Simulation summary

amorphous SiO₂ with an OH coverage of 4.1 nm⁻², etch step (*O)3Si(OH) + HF(g) + NH3(g) → (*O)3SiF + H2O(g) + NH3(g) (HF replacing OH, with NH3 as the proton's relay), at a site where one Si atom starts bonded to O at 1.59, O at 1.61, O at 1.64, O at 1.65 Å, 1.45 nm² cell / HSE06-D3(BJ)//r2SCAN+rVV10 (remark: r2SCAN+rVV10 missed its lab check on barriers; one patch of a glass that a learned potential made; one site of one small amorphous model; the saddle covers only part of the step; the surface is metastable, as it has a lower form) / activation energy from the adsorbed state: 1.19 eV / E_TS − E_separated reactants: -0.57 eV / backward barrier from the adsorbed product state: 0.93 eV / E_a,overall (largest rise from any state to a later one, incl. desorption): 1.47 eV
amorphous HfO₂ with 6.7 OH/nm², reaction OH* + BuNH2 → C4H10N* + H2O (BuNH2 = butylamine), 1.19 nm² cell / optB88-vdW//r2SCAN+rVV10 (remark: r2SCAN+rVV10 missed its lab check on barriers; one patch of a glass that a learned potential made) / activation barrier from the adsorbed state: 1.25 eV / energy of the transition state with respect to the separated reactants: -0.26 eV
otherwise clean Si(001)-2×1, reaction H* + H* → H2(g) (recombinative desorption) at neighbouring atoms of two dimers in one row (Si-H and Ge-H), 2.36 nm² cell / RPBE//r2SCAN+rVV10 (remark: r2SCAN+rVV10 missed its lab check on barriers; the reference surface relaxed to a lower form) / forward activation energy: 1.69 eV / backward barrier from the adsorbed products: 0.82 eV
amorphous Si3N4 with 4.3 NH2 and 4.3 NH per nm², reaction RuO4 → RuO4* (in which the surface's Si-N bond parts) at a full inhibitor layer of pivalic acid (bound by tBuCOOH + NH2* → C5H9O2* + NH3; 3.4 per nm²), 1.16 nm² cell / HSE06-D3(BJ)//r2SCAN+rVV10 (remark: not checked against measurements; a structure isn't fully relaxed; from a constrained structure, not a true saddle; its edge-sharing tetrahedra may be unusually reactive; its electronic state is in doubt; one patch of a glass that a learned potential made; other bonds change too; the slab has a lower form) / activation barrier from the adsorbed state: 2.71 eV